- ordered In1.75Ga0.25O3 (space group C2/c): HSE06 calculated band-gap energy 2.69 eV
- Cd8Al8BiSb7Te8 (space group P1), (13-4) surface: r2SCAN γ_surf 0.41 J/m2
- Ti3Ru4Si (space group R-3m): r2SCAN bulk modulus 247 GPa
- Al7InO48Ta16 (space group Fmmm): r2SCAN bulk modulus 252 GPa
- AsMgPSi (space group I212121): r2SCAN formation enthalpy -0.47 eV/atom
- La3ZnSi3 (space group Imm2): r2SCAN average volume per atom 24.5 Å3/atom
- AuB7Ga24N32 (space group P1): r2SCAN (remark: the magnetic order is undecided) maximum local magnetic moment 0.39 μB, μ0M 0.03 T, FM stabilisation energy against the most favourable competing order -1 meV per magnetic atom
- Cu2Se2SiTe2Zn (space group C2): HSE06+D3 average volume per atom 22.9 Å3/atom